clean GaSb(110), reaction SiH4(g) → SiH3* + H* (dissociative adsorption; SiH3 goes to the Ga atom and H to the Sb atom) at two bonded surface atoms (bare Ga and bare Sb), 1.58 nm² cell by r2SCAN+rVV10 -> r(Si-Ga), bond formed, in the product geometry 2.41 Å, r(H-Sb), bond formed, in the product geometry 1.78 Å